According to r²SCAN+SOC, PtAu3 (space group R-3m) (remark: doubtful: it includes the strain energy of another functional's geometry) has a ΔH_f of 0.01 eV atom⁻¹.
At the r²SCAN+D3(BJ)-ATM level, SrCd2 (space group Imma) shows a ΔH_f of -0.38 eV atom⁻¹.
At the r2SCAN meta-GGA level, SrNi2Zn3 (space group Cmcm) shows a ΔH_f of -0.27 eV atom⁻¹.
According to r2SCAN meta-GGA, BaGa2Ge2 (space group Cmcm) has a ΔH_f of -0.47 eV atom⁻¹.
At the optB86b-vdW level, Y2Pd3Pt3Si (space group P1) (remark: doubtful: it includes the strain energy of another functional's geometry) shows a ΔH_f of -1.01 eV atom⁻¹.
At the SevenNet-0 (machine-learned potential) level, Y2RuNi (space group P4/mmm) shows a ΔH_f of -0.37 eV atom⁻¹.
At the r2SCAN meta-GGA level, ordered In0.25Al0.75As0.75Sb0.25 (space group R3m) shows a ΔH_f of -0.44 eV atom⁻¹.
At the PET-OMat-S (machine-learned potential) level, NbVSi (space group Pnma) shows a ΔH_f of -0.65 eV atom⁻¹.
According to DFT (PBEsol), Pt7AlGe2 (space group I4/mmm) has a ΔH_f of -0.51 eV atom⁻¹.
According to vdW-DF, Cs2MgSn (space group Cmcm) has a ΔH_f of -0.37 eV atom⁻¹.
According to r2SCAN meta-GGA, BaPdAg2In4 (space group R-3m) has a ΔH_f of -0.36 eV atom⁻¹.
At the DFT-LDA level, Na2LiRhH6 (space group Fm-3m) shows a ΔH_f of -0.49 eV atom⁻¹.